First-principles data

With PET-MAD-S 1.6 (machine-learned potential), we obtain for TiSnS4 (P2/m) (remark: doubtful: it includes the strain energy of another functional's geometry) a formation energy of -1.0 eV/atom.